Simulation summary

CaY2O4 [Fd-3m] was studied in r2SCAN, where its centre of the most intense infrared absorption band equals 278 cm⁻¹, its infrared intensity IIR of the strongest IR-active phonon equals 3137 km/mol, its total infrared intensity equals 5435 km/mol and its highest polar longitudinal optical phonon frequency equals 588 cm⁻¹. Within r2SCAN, RbAuO2 [Cmcm] is found to have a centre of the most intense infrared absorption band of 550 cm⁻¹, an infrared intensity IIR of the strongest IR-active phonon of 1210 km/mol, a total infrared intensity of 1572 km/mol and a highest polar longitudinal optical phonon frequency of 673 cm⁻¹. Within r2SCAN, Na2SnTeO6 [P21/c] is found to have a centre of the most intense infrared absorption band of 688 cm⁻¹, an infrared intensity IIR of the strongest IR-active phonon of 1244 km/mol, a total infrared intensity of 6912 km/mol and a highest polar longitudinal optical phonon frequency of 814 cm⁻¹. Zn2Si2As3P [C2] was studied in r2SCAN, where its centre of the most intense infrared absorption band equals 456 cm⁻¹, its infrared intensity IIR of the strongest IR-active phonon equals 442 km/mol, its total infrared intensity equals 1863 km/mol and its highest polar longitudinal optical phonon frequency equals 470 cm⁻¹. Within r2SCAN, Ba2Sc2O5 [Ima2] is found to have a centre of the most intense infrared absorption band of 328 cm⁻¹, an infrared intensity IIR of the strongest IR-active phonon of 1313 km/mol, a total infrared intensity of 8503 km/mol and a highest polar longitudinal optical phonon frequency of 734 cm⁻¹. Within r2SCAN, BaCu2GeSeS3 [P1] is found to have a centre of the most intense infrared absorption band of 372 cm⁻¹, an infrared intensity IIR of the strongest IR-active phonon of 271 km/mol, a total infrared intensity of 1529 km/mol and a highest polar longitudinal optical phonon frequency of 393 cm⁻¹. Within r2SCAN, CaP6N12H4 [Cmce] is found to have a centre of the most intense infrared absorption band of 1090 cm⁻¹, an infrared intensity IIR of the strongest IR-active phonon of 4056 km/mol, a total infrared intensity of 26937 km/mol and a highest polar longitudinal optical phonon frequency of 3418 cm⁻¹. Within r2SCAN, C-type Pm2O3 is found to have a centre of the most intense infrared absorption band of 259 cm⁻¹, an infrared intensity IIR of the strongest IR-active phonon of 1787 km/mol, a total infrared intensity of 4253 km/mol and a highest polar longitudinal optical phonon frequency of 575 cm⁻¹. Within r²SCAN+rVV10 and r²SCAN, AgGaGeSe4 [I-4] is found to have a centre of the most intense infrared absorption band of 245 cm⁻¹, an infrared intensity IIR of the strongest IR-active phonon of 421 km/mol, a total infrared intensity of 1133 km/mol and a highest polar longitudinal optical phonon frequency of 291 cm⁻¹. Within r2SCAN, Ba2Ag2TeSeF2 [P4mm] is found to have a centre of the most intense infrared absorption band of 255 cm⁻¹, an infrared intensity IIR of the strongest IR-active phonon of 588 km/mol, a total infrared intensity of 1823 km/mol and a highest polar longitudinal optical phonon frequency of 325 cm⁻¹. Within r2SCAN, SrSc2O4 [Cmcm] is found to have a centre of the most intense infrared absorption band of 387 cm⁻¹, an infrared intensity IIR of the strongest IR-active phonon of 1860 km/mol, a total infrared intensity of 6994 km/mol and a highest polar longitudinal optical phonon frequency of 703 cm⁻¹. Within r²SCAN+U and HSE06, MnP2O6 [C2/c] is found to have a centre of the most intense infrared absorption band of 875 cm⁻¹, an infrared intensity IIR of the strongest IR-active phonon of 1501 km/mol, a total infrared intensity of 6751 km/mol and a highest polar longitudinal optical phonon frequency of 1336 cm⁻¹.